formula; symmetry; system; theory; remark; E_form [eV]
TiCoNi2Al4; P4/mmm, #123; neutral cobalt on the aluminum site, 32-atom cell, chemical potentials of the pure elements; r2SCAN+rVV10; doubtful: it includes the strain energy of another functional's geometry; 1.07
Li2MnTeO6; C2, #5; neutral vacancy on the lithium sublattice (6-fold site), 30-atom cell, chemical potentials of the pure elements; DFT-HSE06; doubtful: it includes the strain energy of another functional's geometry; 5.16
ordered In0.5Ga0.5P0.5As0.5; P-4m2, #115; neutral phosphorus on the arsenic site, 32-atom cell, chemical potentials of the pure elements; PBEsol+D3(BJ); doubtful: it includes the strain energy of another functional's geometry; -0.04
SnPtS4; P-3m1, #164; neutral vacancy on the sulfur sublattice (site 1 of 4), 36-atom cell, chemical potentials of the pure elements; TM; doubtful: it includes the strain energy of another functional's geometry; 1.87
Zr6RhSn; Pm-3, #200; neutral zirconium on the tin site, 32-atom cell, chemical potentials of the pure elements; SCAN+rVV10; doubtful: it includes the strain energy of another functional's geometry; 2.22
RuCuAl6; P2/m, #10; neutral vacancy on the ruthenium sublattice, 32-atom cell, chemical potentials of the pure elements; PET-OMAD-S (machine-learned potential); -; 1.88
Ba2Rh5Ge4; Fmmm, #69; neutral vacancy on the rhodium sublattice (site 1 of 3), 33-atom cell, chemical potentials of the pure elements; PET-OMat-S (machine-learned potential); -; 1.60
ZrCr6Ge6; P6/mmm, #191; neutral carbon interstitial defect, 39-atom cell, chemical potentials of the pure elements; DFT-HSE06; doubtful: it includes the strain energy of another functional's geometry; 2.79
GaBP2; P3m1; neutral Ga vacancy (site 2 of 2), 32-atom cell, from the pure elements; DFT-PBEsol; doubtful; 1.44
Cd4SnSe5; C2/m, #12; neutral tin on the selenium site (site 1 of 3), 30-atom cell, chemical potentials of the pure elements; PET-OMat-S (machine-learned potential); -; 1.82
Sn2TeSe6; -; neutral Te-on-Sn antisite in a sheet, 27-atom cell, from the pure elements; DFT-HSE06; -; 1.46
MgZn5Se2Te4; P3m1, #156; neutral selenium on the tellurium site (site 4 of 4), 36-atom cell, chemical potentials of the pure elements; DFT-PBEsol; -; -0.48
La4AgAl; P4/mmm, #123; neutral aluminum on the lanthanum site (next to 4 Ag, 1 Al and 9 La), 24-atom cell, chemical potentials of the pure elements; DFT-PBEsol; -; -0.15
WRu2Zn; Fm-3m, #225; neutral vacancy on the zinc sublattice, 32-atom cell, chemical potentials of the pure elements; DFT-PBEsol; -; 2.14
Ca2HfPt4Ga3; P-4m2, #115; neutral vacancy on the platinum sublattice (site 2 of 3), 30-atom cell, chemical potentials of the pure elements; PET-OMat-S (machine-learned potential); -; 1.78
CdZnIn4O8; C2/m; neutral In vacancy (6-fold site), 28-atom cell, from the pure elements; DFT-r2SCAN; -; 9.10
Fe3Pt2Ni3; P4mm, #99; neutral hydrogen interstitial defect, 32-atom cell, chemical potentials of the pure elements; DFT-PBEsol; -; -0.19
Mg6AuBi2; P-62m, #189; neutral gold on the bismuth site, 27-atom cell, chemical potentials of the pure elements; SCAN; doubtful: it includes the strain energy of another functional's geometry; -0.55
KNaSn2Cl6; R3; neutral Cl vacancy (site 2 of 2), 40-atom cell, from the pure elements; PBEsol+D3(BJ); doubtful: it includes the strain energy of another functional's geometry; 3.39
ordered Hg0.5Zn0.5S0.5Se0.5; Cm, #8; neutral vacancy on the mercury sublattice (site 2 of 3), 48-atom cell, chemical potentials of the pure elements; r2SCAN+D3(BJ)-ATM+SOC; doubtful: it includes the strain energy of another functional's geometry; 1.61
ordered BiSbSe1.5Te1.5; -; neutral antimony on the tellurium site (6-fold site) in a sheet, 20-atom cell, chemical potentials of the pure elements; DFT (LDA); doubtful: it includes the strain energy of another functional's geometry; 1.19
WPt6In; P4/mmm, #123; neutral tungsten on the indium site, 32-atom cell, chemical potentials of the pure elements; SevenNet-0 (machine-learned potential); -; 0.66
Mg8YZn4; C2/m, #12; neutral vacancy on the yttrium sublattice, 52-atom cell, chemical potentials of the pure elements; r2SCAN+D3(BJ); -; 2.59
SrAuZn2Ga; I4mm, #107; neutral gold on the zinc site, 25-atom cell, chemical potentials of the pure elements; DFT-PBEsol; -; -0.28
CdHg2ZnTe4; P-42m; neutral Hg-on-Cd antisite, 32-atom cell, from the pure elements; DFT-HSE06; doubtful: it includes the strain energy of another functional's geometry; 0.60
Pd13Tl9; P-3m1, #164; neutral vacancy on the palladium sublattice (site 2 of 4), 44-atom simulation cell, Tl-rich chemical potentials; DFT-r2SCAN; -; 0.44
Sc2Zr3Zn2; R3m; neutral Zr-on-Sc antisite (6-fold site), 28-atom cell, from the pure elements; DFT-r2SCAN; -; 0.44
Cs2Sn2O3; R-3m; neutral Sn vacancy, 28-atom cell, from the pure elements; DFT-HSE06; doubtful: it includes the strain energy of another functional's geometry; 4.38
Ag2CuTiS4; I-42m, #121; neutral vacancy on the titanium sublattice, 40-atom cell, chemical potentials of the pure elements; SOGGA; doubtful: it includes the strain energy of another functional's geometry; 6.51
Mg3Au12In; P4/mmm, #123; neutral vacancy on the gold sublattice (site 5 of 5), 32-atom cell, chemical potentials of the pure elements; r2SCAN+rVV10; -; 0.46
Pd8As2P; P-1, #2; neutral vacancy on the arsenic sublattice, 33-atom cell, chemical potentials of the pure elements; PET-OMAD-S (machine-learned potential); -; 1.81
C3N; Cmmm; neutral C vacancy (site 1 of 2), 32-atom cell, C-rich; rev-vdW-DF2; doubtful: it includes the strain energy of another functional's geometry; 7.90